Calculated properties

Q: What does GGA-PBEsol give for Ba3P2O2Se6 [P-3m1, No. 164] (-0.75% (0001) biaxial strain)?
A: The lowest ω_opt(Γ) (< 0 if imaginary) is -34.09 cm^-1.

Task: estimate the SevenNet-l3i5 (machine-learned potential) result for GdAuF6 [R-3] (remark: doubtful: it relaxed to a cell whose proportions differ from the given one's by over 8%).
Answer: formation energy -2.43 eV per atom